crystal & symmetry & case & theory & result \\
\hline
scandium trialuminide & Pm-3m & isolated 1.3 nm thick (110) slab, 9 atomic layers thick, Al-terminated top and bottom, top side covered with 4.2 ordered Cl adatoms per nm² & r²SCAN & vertical distance of chlorine above the slab's uppermost atom 1.87 angstrom; closest contact distance from adsorbed chlorine to any aluminum atom 2.37 angstrom \\
nickel monosilicide & Pnma & isolated 1.28 nm thick (100) slab, 20 atomic planes, both surfaces ending in Si 0.87 Å above the adjacent Ni plane as cut, ordered Cl overlayer adsorbed on the upper surface at a coverage of 5.4 atoms nm⁻² & r²SCAN & vertical distance of chlorine above the slab's uppermost atom 1.50 angstrom; closest contact distance from adsorbed chlorine to any silicon atom 2.13 angstrom; closest contact distance from adsorbed chlorine to any nickel atom 2.40 angstrom \\